compound & case & functional & remark & result \\
\hline
H-terminated Si(111) (one H per surface Si atom) & etch step (*Si)Si(OH)3 + H2O(g) → *SiH + Si(OH)4(g) (H2O breaking the last Si-Si back bond; once the site has reacted with 2 H2O), 1.15 nm² surface cell & transition-state theory on rev-vdW-DF2//r²SCAN+rVV10 & r2SCAN+rVV10 missed its lab check on barriers & log base 10 of the number of barrier crossings per second per open site from the gas at 25 °C and 1 Torr -14.7; log base 10 of the number of barrier crossings per second per open site from the gas at 250 °C and 1 Torr -7.9; log base 10 of the number of barrier crossings per second per open site from the gas at 600 °C and 1 Torr -4.2; log10(k/s⁻¹) for barrier crossing from the adsorbed state at 25 °C -11.4; log10(k/s⁻¹) for barrier crossing from the adsorbed state at 250 °C -1.6; log10(k/s⁻¹) for barrier crossing from the adsorbed state at 600 °C 3.5 \\
α-cristobalite SiO$_2$(101) with a surface F concentration of 4.9 × 10¹⁴ atoms/cm² & etch step (*O)SiF3 + CF4(g) → *OCF3 + SiF4(g) (CF4 breaking the last Si-O back bond; once the site has reacted with 2 HF), 1.63 nm² surface cell & transition-state theory on HSE06-D3(BJ)//r²SCAN+rVV10 with a ωB97M-V cluster correction & r2SCAN+rVV10 missed its lab check on barriers & log base 10 of the number of barrier crossings per second per open site from the gas at 25 °C and 1 Torr -60.8; log base 10 of the number of barrier crossings per second per open site from the gas at 250 °C and 1 Torr -34.2; log base 10 of the number of barrier crossings per second per open site from the gas at 600 °C and 1 Torr -19.9; log10(k/s⁻¹) for barrier crossing from the adsorbed state at 25 °C -51.4 \\
otherwise H-covered Si(001)-2×1 & reaction SbH3(g) → SbH2* + H* (dissociative adsorption) at the two atoms of one dimer (bare Ge and bare Ge), 2.36 nm² cell & transition-state theory on rev-vdW-DF2//r²SCAN+rVV10 & r2SCAN+rVV10 missed its lab check on barriers & decadic logarithm of the rate per available site in 1/s, from the gas phase over the barrier, at 1 Torr and 400 °C 3.0; decadic logarithm of the rate per available site in 1/s, from the gas phase over the barrier, at 1 Torr and 600 °C 2.8; decadic logarithm of the rate per available site in 1/s, from the gas phase over the barrier, at 1 Torr and 800 °C 2.7; decadic logarithm of the rate per available site in 1/s, from the gas phase over the barrier, at 1 Torr and 1000 °C 2.7; log10(k/s⁻¹) from the adsorbed state at 400 °C 8.9; log10(k/s⁻¹) from the adsorbed state at 600 °C 9.6 \\
β-Si$_3$N$_4$ (0001) surface with NH$_2$ and NH densities of 6.0 and 6.0 nm⁻², respectively & reaction N-H* + SiH4 → N-SiH3* + H2 (first ligand exchange), 1.50 nm² surface cell & transition-state theory on HSE06-D3(BJ)//r²SCAN+rVV10 & r2SCAN+rVV10 missed its lab check on barriers & decadic logarithm of the rate per available site in 1/s, from the gas phase over the barrier, at 1 Torr and 100 °C -12.1; decadic logarithm of the rate per available site in 1/s, from the gas phase over the barrier, at 1 Torr and 200 °C -9.1; decadic logarithm of the rate per available site in 1/s, from the gas phase over the barrier, at 1 Torr and 300 °C -7.1; decadic logarithm of the rate per available site in 1/s, from the gas phase over the barrier, at 1 Torr and 400 °C -5.6; log10(k/s⁻¹) from the adsorbed state at 100 °C -6.0; log10(k/s⁻¹) from the adsorbed state at 200 °C -2.4 \\
clean Ge(001) 2×1 & reaction Si3H8(g) → SiH(SiH3)2* + H* (dissociative adsorption) at the two atoms of one dimer (bare Ge and bare Ge), 2.56 nm² surface cell & transition-state theory on HSE06-D3(BJ)//r²SCAN+rVV10 & r2SCAN+rVV10 missed its lab check on barriers & decadic logarithm of the rate per available site in 1/s, from the gas phase over the barrier, at 1 Torr and 300 °C 3.4; decadic logarithm of the rate per available site in 1/s, from the gas phase over the barrier, at 1 Torr and 400 °C 2.9; decadic logarithm of the rate per available site in 1/s, from the gas phase over the barrier, at 1 Torr and 500 °C 2.6; log10(k/s⁻¹) from the adsorbed state at 300 °C 6.8; log10(k/s⁻¹) from the adsorbed state at 400 °C 7.6; log10(k/s⁻¹) from the adsorbed state at 500 °C 8.1 \\